Computed values

Crystal; Space group; Method; Computed minimum vertical gap between the valence and conduction bands [eV]
BaAg₄TeSe₂; Cmcm; HSE06; 0.70